[DFT-r2SCAN] Na₃TaNb₂O₆ [No. 194]: magnetic moment = 0.00 Bohr magnetons per atom
[r2SCAN+D4] germanium monotelluride [No. 186]: calculated density = 5.61 g/cm3, density of states at the Fermi level = 0.066 per eV per atom [experiment: GeTe (R3m): density = 6.14 g/cm³]
[Boltzmann equation in PET-MAD, on a structure that the potential relaxed and DFT didn't] Lu3AlB2TeO12 [R3], temperature: 300: mean lattice thermal conductivity κ_L at 300 K (BTE, machine learning potential) = 6.98 W/(m K), lattice contribution to the thermal conductivity at 300 K, maximum over all directions (Boltzmann transport, machine-learnt potential) = 7.56 W/(m K), lattice thermal conductivity along the least conductive direction at 300 K (BTE, machine-learned potential) = 5.80 W/(m K), κ_ph anisotropy ratio (max/min, 300 K, MLFF + BTE) = 1.30, isotropic average of κ_l at 300 K in the absence of isotopic disorder (MLFF-based Boltzmann transport calculation) = 7.01 W/(m K), MLIP-BTE average phonon linewidth normalized by frequency at 300 K = 1.23 %
[DFT-r2SCAN] TiTaCN [P4/mmm]: calculated density = 10.19 g/cm3, formation energy ΔE_cp relative to the most competing phases = 50 meV/atom, cohesive energy = 7.53 eV atom⁻¹, density of states at the Fermi level = 0.36 per eV per atom
[r2SCAN+U] LiMnF₃ [No. 7]: formation enthalpy = -3.01 eV atom⁻¹
[linear response in r2SCAN] Sc₃Zr₄Tc₁₆Zn [No. 156], spin-orbit: if heavy: r2SCAN electron-phonon coupling constant λ including any spin-orbit correction = 1.37
[r2SCAN+rVV10] MgAuSb (001) [No. 120]: ionization potential (IP) = 4.40 eV
[strained cells' stresses (r2SCAN+rVV10)] Ge₁₃Te₁₀S₃ [No. 146], temperature: 300, bands: hse06, carriers: holes, doping: 19: longitudinal modulus used as AMSET input = 70 GPa